Simulation summary

formula	symmetry	system	functional	remark	result
C-type Sc$_{2}$O$_{3}$	-	pair made of N incorporated on the O sublattice and an interstitial H atom, energetically preferred configuration in each charge state	r2SCAN meta-GGA	the pair may not be bound; not checked against measurements	charge-state transition level (0/2-) referenced to the VBM 3.82 eV; pressure coefficient of the (0/-2) transition level relative to the valence band maximum 13 meV/GPa; ∂(E$_{CBM}$ − ε(0/-2))/∂P -4 meV/GPa
ferroelectric LiTaO$_{3}$	-	Ga incorporated on the Li sublattice	DD-RSH-CAM	-	charge-state transition level (2+/0) under the CBM 0.58 eV
bare cubic TaN(100), distorted	-	surface Ta atom (bonded to 5 N, and to F of the adsorbate; 0.5 Å below the adsorbate-free surface's top heavy atom) beside adsorbed atomic F, coverage 0.65 per nm²	PBEsol ΔSCF on r²SCAN+rVV10 geometries	its lab check passed, but had no case like this; the thin slab distorts; the surface is metastable, as it has a lower form; the slab is probably too thin, so it may be 0.4 eV off; its calibration, in a metal, may not carry over	Ta 4f7/2 BE (vs. E$_{F}$, one-point calibration to experiment) 24.10 eV
aqueous-phase scission of the tungsten–oxygen bond in WO$_{2}$(OH)-OWO$_{2}$OH (a molecular model for WO$_{3}$) by the OH⁻ ion	-	3 more waters included explicitly, 1 mol dm⁻³ etchant, proceeds by hydrolysis	ωB97M-V/SMD//B3LYP-D4	this method missed its lab check; the vibrations don't confirm a saddle; the metal has fewer neighbors than in many solids, so may react far more easily than its film; the metal may hold too few waters; ωB97M-V's barriers on metals are below measured ones; forms with a further bridge, which can be much lower, were left out	activation free energy at 25 °C (largest rise from the reactants or any earlier minimum) 35.6 kJ/mol; per-bond log10 TST rate (rate in s⁻¹) for 1 M etchant at T = 25 °C 6.6
In-Zn-O in the amorphous phase (In:Zn at. ratio 2:1)	-	24 Zn atoms, no defects, quench #6	r²SCAN with semicore states	such values missed their lab check; a learned potential made the glass	all-site mean magnitude of C_Q (eQV_zz/h) for ⁶⁷Zn 22.6 MHz; mean zinc-67 quadrupolar coupling magnitude C_Q for the 19 atoms with 4 oxygen nearest neighbours 22.1 MHz; mean zinc-67 quadrupolar coupling magnitude C_Q for the 4 atoms with 5 oxygen nearest neighbours 18.0 MHz
tetragonal (P42/nmc) HfO2 with Eu on 18.8% of the cation sites and compensating vacancies on 4.69% of the O sites	-	stress-free, one quasi-random Hf26Eu6O61 cell	DFT-LDA	not checked against measurements; the tetragonal cell is distorted, and is tetragonal only on average; nearer to cubic than to tetragonal	pseudocubic lattice parameter, shortest axis 5.083 Å; length of the middle pseudocubic axis 5.088 Å; maximum pseudocubic lattice parameter 5.104 Å
hydroxylated α-Al2O3(0001), with 15.3 bridging OH per nm²	-	recoil ejection of H from the surface, kick along the outward normal to the H atom, which has 1 H-O bond to the surface and is outermost, 1.37 nm² cell at 0 K	HSE06 on r²SCAN geometries	not checked against measurements	unrelaxed removal energy of neutral H (all atoms fixed) 5.06 eV
Cl-terminated Si$_{0.5}$Ge$_{0.5}$(100)-(2×1) with one Cl per dimer atom	-	etch step (*Ge)GeCl3 + HCl(g) → *GeH + GeCl4(g) (HCl breaking the last Ge-Ge back bond; once the site has reacted with 2 Cl2), at the Ge initially coordinated to three Cl (2.17, 2.17, 2.18 Å) and one Ge (2.57 Å), cleavage of its 2.57 Å bond, 1.22 nm² surface cell	r²SCAN+rVV10	includes the strain of a crowded layer; may include the relief of strain in an etched pit; one random arrangement of the alloy	Ge–H distance of the newly created bond at the product geometry 1.52 Å
bare Mo(110)	-	band of the W-F stretch of F bonded to W (one mode per cell) at the reacting site after the step WF4* → WF3* + F* (earlier: WF6 dissociates at its bond to F, then the fragment gives F to the face), 1.1 nm² cell	GGA-PBEsol	such values missed their lab check in r2SCAN+rVV10; the product may have lower forms	harmonic frequency 618 cm-1
(0001) slab in vacuum with 7 cation layers cleaved from bulk wurtzite AlN (space group P6_3mc)	-	2×2 lateral cell, 3 adsorbed OH⁻ on the positive polar face and 3 H⁺ on the negative one, 1 Ga on Al sites per 33 Å² in the central layers of the film	LDA on r²SCAN+rVV10 geometries	not checked against measurements; sensitive to the arrangement of H; its sign can depend on which middle layer the dopants took	doping-induced change in the vacuum level difference (positive polar surface minus negative polar surface) -0.08 eV
the gas-phase dissociation GaMe2(hmds) → GaMe2 + hmds	-	hmds: bis(trimethylsilyl)amido	ωB97M-V//ωB97X-D3(BJ)	not checked against measurements	bond dissociation energy (BDE) at 0 K 4.15 eV
La$_{2}$Hf$_{2}$O$_{7}$ glass	-	reaction Hf-O + NH3 → Hf-NH2 + H-O of one molecule with one Hf-O bond, at a representative 2.02 Å Hf–O bond, with the attacked Hf coordinated by 6 O, and the leaving O by 2 Hf and 1 La at 104° and 138° to that bond	rev-vdW-DF2 on r²SCAN+rVV10 geometries	not checked against measurements; a learned potential made the glass; other bonds change too; the search is unsure in glasses with a metal	energy of the pre-reaction complex relative to the gas-phase molecule and the bare glass 1.22 eV
free-standing (0001) La$_{2}$O$_{3}$ slab (hexagonal, P-3m1) comprising 6 cation layers	-	indexed on a 3.9 × 3.9 × 6.1 Å cell, 2×2 cell, bare, doped with 1 Hf for La and 1 N for O per 53 Å² cell, dopants in the second cation layer	r²SCAN+rVV10	not checked against measurements; the k-mesh can miss a band edge	dopant-side surface ionization potential 4.76 eV; ionization energy at the surface far from the dopants 4.62 eV; χ (dopant-side surface) 1.57 eV; depth of the conduction band minimum below the vacuum level of the far face 1.42 eV; theoretical VBM–CBM gap (counting any surface states) 3.2 eV
HCOO adsorbed on Ru(10-15) precovered with 2.4 Me-amd per nm²	-	1.69 nm² cell, Me-amd: N,N'-dimethylacetamidinate	RPBE//rev-vdW-DF2	the same calculation in rev-vdW-DF2 missed its lab check on clean surfaces; the clean surface's cell may differ in width	change in E$_{ads}$ with respect to the pristine surface (positive = less strongly bound) 0.88 eV
IrAl	#221	Cu incorporated on the Ir sublattice	RPBE on r²SCAN geometries	not checked against measurements; may not be converged with the cell's size	heat of solution of copper (references: bulk Cu and bulk Ir) 1.18 eV
monoclinic ZrO$_{2}$	#14	Te incorporated on the O sublattice, charge -1, spin 1/2, on the O site with 3 Zr at a mean 2.09 Å, about C1 symmetry, nucleus: Te with 4 Zr at 2.60 to 2.93 Å and 5 O at 2.71 to 2.99 Å, part of the defect, 2.6 Å from the atom with the most spin	PBEsol on HSE06 geometries	the isotropic part lacks core polarization; in a test radical the isotropic part was over 25% off the all-electron value	isotropic ¹²⁵Te hyperfine coupling a 56.5 MHz; anisotropic ¹²⁵Te hyperfine constant b (A∥ = a + 2b) 4.01 MHz
CH$_{3}$CH$_{2}$I* → CH$_{3}$CHI* + H* on Pt(111)	-	-	RPBE//rev-vdW-DF2	-	forward barrier E$_{a}$,fwd, referenced to the adsorbed reactant 1.17 eV; E$_{TS}$ relative to the gas-phase reactant 1.01 eV
β-Ga$_{2}$O$_{3}$	-	pair made of Li incorporated on the Ga sublattice and Si incorporated on the Ga sublattice, charge 0, spin 1/2, on the Ga site with 4 O at a mean 1.84 Å and the Ga site with 4 O at a mean 1.84 Å, about C1 symmetry, nucleus: Ga with 4 O at 1.83 to 1.87 Å, 3.34 Å from the atom with the most spin	HSE06 hybrid DFT	the isotropic part lacks core polarization	principal value of A(⁶⁹Ga) closest to zero -13.6 MHz; intermediate-magnitude principal value of the ⁶⁹Ga hyperfine tensor -15.0 MHz; largest-magnitude principal value of the ⁶⁹Ga hyperfine tensor -15.2 MHz
tetragonal rutile SnO$_{2}$	-	Be incorporated on the Sn sublattice, q = -2, Be displaced from the lattice site, without electron-phonon scattering, isotropic average	PBEsol (partly with r²SCAN force constants) + T-matrix and Boltzmann transport	the same calculation in r2SCAN missed its lab check on dopants that give free carriers; the defect's scattering is probably a little low	κ$_{ph}$ (T = 300 K, n$_{def}$ = 1 × 10¹⁷ cm⁻³) 38.3 W/m·K; κ$_{lat}$(300 K) at a defect concentration of 1×10¹⁸ cm⁻³ 38.0 W/m·K; phonon thermal conductivity at 300 K and a defect density of 1 × 10¹⁹ cm⁻³ 34.9 W/m·K; lattice thermal conductivity (LTC) with 1 × 10^20 defects/cm^3 at T = 300 K 22.1 W/m·K; k$_{L}$ (300 K, defect conc. 1e21 cm⁻³) 8.70 W/m·K
Ge(100)-(2×1), with one Br on each dimer atom	-	etch step (*Ge)2(*GeBr)GeBr + F(g) → (*Ge)2GeBrF + *GeBr• (F• breaking the Ge-Ge dimer bond), 1.28 nm² cell	r²SCAN+rVV10	this method missed its lab check on barriers; a barrierless path may exist; any barrier to the etchant's arrival is left out; its electronic state is in doubt; semilocal DFT tends to lower or remove radicals' barriers; the saddle covers only a later part of the step	ΔE‡ relative to the initial state 0.22 eV; saddle-point energy relative to the separated reactants -2.67 eV
cubic In$_{2}$O$_{3}$	-	pair made of C incorporated on the O sublattice and an interstitial H atom, M$_{tot}$ = 1 μ_B at q = +2, M$_{tot}$ = 0 μ_B at q = +1	DD-r²SCAN	it has rearranged away from the named sites; one charge is never the lowest (negative U); a lower electronic state was found; such values missed their lab check	Franck–Condon relaxation energy in charge state +2 after a vertical transition from charge state +1 1.05 eV; electron–phonon coupling strength (Huang–Rhys factor) in charge state +2, from the geometry of charge state +1 31; effective vibrational energy ħΩ of the charge +2 state along the +2/+1 configuration coordinate 30 meV; Franck–Condon relaxation energy in charge state +1 after a vertical transition from charge state +2 1.10 eV; electron–phonon coupling strength (Huang–Rhys factor) in charge state +1, from the geometry of charge state +2 30; effective vibrational energy ħΩ of the charge +1 state along the +2/+1 configuration coordinate 33 meV
low quartz (SiO$_{2}$)	-	pair made of Zr incorporated on the Si sublattice and an interstitial F atom, charge 0, spin 1/2, about C1 symmetry, nucleus: Si with 4 O at 1.61 Å, 3.32 Å from the atom with the most spin	HSE06 hybrid DFT	-	net spin within the atom's Voronoi cell -0.001 electrons
interstitial chlorine in amorphous indium gallium zinc oxide (In:Ga:Zn = 3:1:1)	-	mean across sites	HISS	a learned potential made the glass; not checked against measurements; a lower hop is often missed; one hop doesn't show how mobile it is	minimum migration barrier for a single Cl hop in the -1 charge state 1.00 eV
single Pd atom adsorbed at a close-packed step of Nb(110)	-	-	r²SCAN+rVV10	the program warned about an electronic state; the slab's magnetism may be an artefact	adatom energy at the step bottom relative to the terrace -0.476 eV
bare buckled-dimer Si(100)-p(2×2) + H (13.5 nm⁻²)	-	recoil ejection of H from the surface, topmost H, bonded to 1 surface Si atom, initial velocity along the outward normal, 1.18 nm² supercell, T = 0 K	r2SCAN meta-GGA	-	pre-recoil H–Si bond distance between the kicked species and the surface 1.49 Å; QTAIM charge of the kicked H atom prior to the kick -0.63 e
In-Zn-O in the amorphous phase (In:Zn at. ratio 1:3)	-	O atom (bonded to 1 In and 3 Zn at 1.97 to 2.22 Å), no defects, quench #5	r²SCAN with semicore states	such values missed their lab check; a learned potential made the glass	¹⁷O NMR quadrupolar coupling parameter C_Q -2.08 MHz
Ir5 cluster adsorbed on the clean (001) surface of monoclinic WO$_{3}$	-	no reaction with the surface	GGA-PBEsol	the same calculation in r2SCAN+rVV10 missed its lab check; the flat form isn't level	energy of the heaped or upright form relative to the flat-lying form -1.53 eV
β-Si$_{3}$N$_{4}$(0001) slab capped with 6.0 OH/nm² and 6.0 NH/nm²	-	etch step (*N)2(*NH)Si(OH) + H2O(g) + H2O(g) → (*N)(*NH)Si(OH)2 + *NH + H2O(g) (H2O breaking the Si-N back bond (to *N), with a second H2O as the proton's relay), cell area 1.50 nm²	HSE06-D3(BJ)//r²SCAN+rVV10 with a ωB97M-V cluster correction	r2SCAN+rVV10 missed its lab check on barriers; the surface is metastable, as it has a lower form	activation energy from the adsorbed state 2.31 eV; saddle-point energy relative to the separated-reactant asymptote 1.18 eV; E$_{a}$,rev (from an intermediate) 1.20 eV
hexagonal GaN	-	pair made of As incorporated on the N sublattice and P incorporated on the N sublattice, charge +1, spin 1/2, about C1 symmetry, nucleus: Ga with 3 N at 1.92 to 1.93 Å and 1 As at 2.29 Å, 2.29 Å from the atom with the most spin, the lower in isotropic coupling's size of 2 such	r²SCAN on HSE06 geometries	-	nuclear quadrupole coupling constant (NQCC) of gallium-69 18.0 MHz; net spin within the atom's Voronoi cell 0.000 electrons
the reaction PH* → H* + P* on Rh(100)	-	-	rev-vdW-DF2	not checked against measurements	ΔE$_{rxn}$ (species adsorbed separately) -0.41 eV
zincblende CdTe	-	Cr incorporated on the Cd sublattice, M$_{tot}$ = 4 μ_B at q = 0, M$_{tot}$ = 5 μ_B at q = -1	HSE06 hybrid DFT	such energies were too low in their lab check	E$_{abs}$ for electron photoemission to the conduction band from q = -1 (vertical) 0.33 eV; vertical emission energy for radiative capture of a hole by the defect in charge state -1 1.18 eV
amorphous In-Ga-Zn oxide (In:Ga:Zn = 1:3:6)	-	O atom (bonded to 1 Ga and 3 Zn; 3.22 Å from the defect) at an O vacancy (charge +2; the missing O was bonded to 1 Ga and 3 Zn; nearest metals Zn at 2.0 Å, Zn at 2.0 Å, Ga at 2.2 Å, Zn at 2.8 Å and Ga at 3.0 Å)	r2SCAN meta-GGA	such values missed their lab check; a learned potential made the glass; includes a lasting rearrangement of the glass	¹⁷O NMR quadrupolar coupling parameter C_Q 6.00 MHz; asymmetry parameter of the nuclear quadrupole interaction 0.66